Simulation summary

crystal, space group, case, theory, remark, result
orthorhombic tin iron germanide (SnFeGe), "Ima2, #46", "collinear AFM, moments changing sign from one (110) plane to the next", PBEsol, -, density of states within about 0.4 eV of the Fermi level 0.830 states/eV per atom; largest spin moment on one atom 1.425 μB
rhombohedral MnOsPtGa intermetallic, "R3m, #160", "ε = +4.5% along [0001], all other strain components zero", PBE, -, "density of states within about 0.4 eV of the Fermi level 0.610 states/eV per atom; largest spin moment on one atom 3.510 μB; energy relative to the unstrained cell 27.46 meV/atom; uniaxial stress, positive in tension 12.83 GPa"
WMo2VS8, P3m1, "+3% biaxial strain in the (0001) plane, other dimensions held", PBE, -, density of states within about 0.4 eV of the Fermi level 0.154 states/eV per atom; spin polarisation near the Fermi level -27.73 %; largest spin moment on one atom 0.714 μB
orthorhombic tungsten iridium oxide (WIrO₄), "Pmmm, #47", uniaxial strain ε = -0.5% along [100], PBE, -, density of states within about 0.4 eV of the Fermi level 0.476 states/eV per atom
trigonal ordered Sn₀.₈₇₅Si₀.₁₂₅C, "P3m1, #156", -, rev-vdW-DF2, doubtful, density of states within about 0.4 eV of the Fermi level 0.192 states/eV per atom
hexagonal HfRe₂ intermetallic, "P6₃/mmc, #194", "under biaxial strain of +1.5% in the (0001) plane, other dimensions fixed", r2SCAN, -, "density of states within about 0.4 eV of the Fermi level 0.805 states/eV per atom; energy relative to the unstrained cell 14.51 meV/atom; mean in-plane stress, positive in tension 8.796 GPa"
orthorhombic Ga₂In₄As₃Sb₃, "Amm2, #38", -, PBE, -, density of states within about 0.4 eV of the Fermi level 0.309 states/eV per atom
orthorhombic strontium indium germanide (SrInGe), "Pnma, #62", "ε = +3% along [100], all other strain components zero", revPBE, -, density of states within about 0.4 eV of the Fermi level 0.351 states/eV per atom